Task: estimate the DFT (r2SCAN) result for In4Si3GeO14 (R-3m).
Answer: average high-frequency dielectric constant 3.992, directionally averaged long-wavelength refractive index 1.998 and optical anisotropy Δn (n_e − n_o) -0.021

Task: estimate the DFT (r2SCAN) result for intermetallic Cu2Ga2Sn (P-3m1).
Answer: mass per unit volume 7.348 g/cm^3, average distance from each atom to its closest neighbor 2.525 Å, a-axis length 4.144 Å, c lattice constant 5.853 Å and average distance from the Cu site to its 7 nearest neighbors 2.600 Å

Task: estimate the DFT (LDA) result for Sc2MoB6 (P6/mmm) (remark: without LO-TO splitting).
Answer: highest phonon wavenumber at q = 0 (without LO–TO splitting) 884 cm^-1

Q: What does r2SCAN+rVV10 give for Ti2AlN MAX phase?
A: The N(E) within ~0.2 eV of E_F is 0.443 states/eV per atom.

Q: What does rev-vdW-DF2 give for the sodium indium iodide NaIn2I3 (Immm)?
A: The average volume per atom is 39.9 A^3/atom.

Q: What does DFT (r2SCAN) give for YAgTe2 (P212121)?
A: The formation energy from the elements is -1.10 eV atom⁻¹.

Task: estimate the hybrid DFT (HSE06) result for intermetallic Ti4AuIn3 (P4/mmm).
Answer: N(E) within ~0.2 eV of E_F 0.593 states/eV per atom

Q: What does DFT (r2SCAN) give for Hf2WPt (Fm-3m)?
A: The N(E) within ~0.2 eV of E_F is 0.229 states/eV per atom, the Fermi-surface average of v_F is 4.474 10⁵ m/s, the unscreened plasma energy averaged over polarisation directions is 2.922 eV and the direction-averaged ρλ is 31.33 10⁻¹⁶ Ω m².

Q: What does M06-SX give for the strontium palladium oxide Sr2PdO4 (Cmmm)?
A: The theoretical bandgap is 2.97 eV.

Task: estimate the hybrid DFT (HSE06) result for the gallium indium antimonide Ga4InSb5 (Imm2).
Answer: formation energy from the elements -0.24 eV atom⁻¹

Task: estimate the vdW-DF2 result for the tungsten aluminum oxide WAlO4 (Cmmm) (under uniaxial strain of -4.5% in the [001] direction).
Answer: N(E) within ~0.2 eV of E_F 0.222 states/eV per atom, E_strain 23.56 meV/atom and tension-positive uniaxial stress -16.31 GPa

Task: estimate the DFT (r2SCAN) result for In5As3S3 (Pmm2).
Answer: theoretical bandgap 0.66 eV

Q: What does DFT-PBEsol give for InB3N4 (P-43m) (external pressure of 12 GPa)?
A: The min. optical phonon freq. at Γ (imag. as negative) is 275.2 cm^-1, the orientation-averaged phonon thermal conductivity at 300 K is 27.95 W m-1 K-1 and the isotopically pure lattice thermal conductivity κ_pure at 300 K, averaged over x, y and z is 28.40 W m-1 K-1.

Q: What does DFT-PBEsol give for MgZrSiO5 (Cc)?
A: The average volume per atom is 12.3 A^3/atom.

Q: What does DFT-PBEsol give for intermetallic MoIrNiZn (I-4m2) (cell parameters taken from TaIrNiZn)?
A: The N(E) within ~0.2 eV of E_F is 0.887 states/eV per atom, the Fermi-surface average of v_F is 2.231 10⁵ m/s, the highest spin moment of any atom is 0.000 Bohr magnetons, the unscreened plasma energy averaged over polarisation directions is 3.617 eV, the bare in-plane plasma frequency ω_p,ab is 3.963 eV and the direction-averaged ρλ is 10.96 10⁻¹⁶ Ω m².

Q: What does DFT-PBEsol give for BaCaSeS (P1)?
A: The average high-frequency dielectric constant is 5.521 and the directionally averaged long-wavelength refractive index is 2.350.

Q: What does hybrid DFT (HSE06) give for Sn2Si3Se6 (C2)?
A: The N(E) within ~0.4 eV of E_F is 0.165 states/eV per atom.

Q: What does hybrid DFT (HSE06) give for Ag2GeTe2S (Cmc2_1) (external pressure of 3 GPa)?
A: The theoretical bandgap is 0.82 eV.

Q: What does AM05 give for intermetallic MgAuAgIn (F-43m)?
A: The N(E) within ~0.2 eV of E_F is 0.228 states/eV per atom and the Fermi-surface average of v_F is 13.25 10⁵ m/s.

Task: estimate the SevenNet-l3i5 (machine-learned potential) result for intermetallic BaMgAl3 (I-4m2) (under uniaxial strain of +1% in the [100] direction).
Answer: E_strain 0.349 meV/atom and tension-positive uniaxial stress 0.444 GPa

Q: What does r2SCAN+SOC give for intermetallic LaLuScAu3 (I4/mmm) (remark: doubtful: it includes the strain energy of another functional's geometry)?
A: The formation energy from the elements is -0.90 eV atom⁻¹.

Task: estimate the r2SCAN+SOC result for Ti2B (R3m).
Answer: theoretical bandgap 0.00 eV

Q: What does DFT (r2SCAN) give for intermetallic Ir5Pt (Cmmm) (biaxial ε_∥ = +2%, (001) plane)?
A: The longest Ir bond length in the first coordination shell is 2.829 Å and the (001) out-of-plane strain is -1.659 %.

Task: estimate the hybrid DFT (HSE06) result for the strontium lanthanum gold antimonide SrLaAu2Sb2 (P-3m1).
Answer: N(E) within ~0.2 eV of E_F 0.304 states/eV per atom

Task: estimate the rev-vdW-DF2 result for intermetallic SrZn2InGa (I4mm).
Answer: N(E) within ~0.2 eV of E_F 0.348 states/eV per atom

Task: estimate the r2SCAN+D4 result for the radium strontium calcium bromide Ra2SrCaBr8 (C2/m).
Answer: average high-frequency dielectric constant 3.132 and directionally averaged long-wavelength refractive index 1.770

Task: estimate the SG4 result for the cesium vanadium oxide Cs3VO4 (Imm2).
Answer: average volume per atom 23.8 A^3/atom

Task: estimate the hybrid DFT (HSE06) result for the sodium lithium beryllium arsenide NaLiBe2As2 (P-3m1) (cell parameters taken from NaLiBe2P2).
Answer: theoretical bandgap 1.84 eV

Q: What does PET-MAD-S 1.6 (machine-learned potential) give for Pb2CdSn2S5 (R-3m)?
A: The average volume per atom is 24.6 A^3/atom.

Q: What does DFT (r2SCAN) give for BeHg2Zn2Se5 (I-4m2) (-1.2% uniaxial strain along [100])?
A: The average volume per atom is 23.9 A^3/atom.

Q: What does DFT-PBEsol give for Zr3N2 (R-3m) (at 4.5 GPa)?
A: The min. optical phonon freq. at Γ (imag. as negative) is 96.25 cm^-1.

Task: estimate the SevenNet-0 (machine-learned potential) result for intermetallic AgCu4In (F-43m).
Answer: longitudinal acoustic velocity (polycrystalline average) 4.095 km s⁻¹, transverse wave speed c_T in a polycrystalline solid 1.733 km s⁻¹ and θ_D from the mean sound velocity 239.6 K